La2IrNi4Sb3 [P-4m2] was studied in PBEsol+DMFT, where its largest lasting moment of a d shell in the paramagnet equals 0.142 μB and its largest instantaneous moment of a d shell equals 1.005 μB.